Calculated properties

formula; space group; method; γ (r2SCAN) [mJ/(mol K²)]
Zr2TaC3; I4/mmm; r²SCAN with the coupling to phonons; 4.59